Task: estimate the DFT-r2SCAN result for SrMg2N2 in P-3m1.
Answer: ΔEf -0.88 eV/atom

Q: What does DFT-r2SCAN give for Zn3In2F8 in R-3m?
A: The volume per atom is 17.8 Å³/atom.